Simulation summary

When tetragonal LiBiS2 (I4_1/amd) is calculated with PBE, the magnetic moment is 0.00 μB/atom.

When tetragonal CaPt2AuSi (P4/nmm) is calculated with r²SCAN, the magnetic moment is 0.00 μB/atom.

We ran r2SCAN+rVV10 on K3PbSb3 (Cm) and found that its magnetic moment is 0.00 μB/atom.

When high-temperature hexagonal cesium copper trichloride is calculated with r²SCAN, the magnetic moment is 0.20 μB/atom.